Task: estimate the rev-vdW-DF2 result for the band of the O-H stretch of hydrogen-bonded OH bonded to Si (one mode per cell) at the reacting site before the step Y-O-H* + HfCl4 → Y-O-HfCl3* + HCl (earlier: YCp3 binds at O-H and loses Cp as CpH, then H2O replaces the grafted group's Cp with OH, releasing CpH (twice)) on hydroxylated (101) face of α-cristobalite SiO₂ with 4.9 OH nm⁻² present as single silanols (cell area 1.6 nm²) (remark: one OH had gained or lost an atom beforehand, which the equation doesn't show).
Answer: average interatomic distance in the bonds that stretch 0.982 Å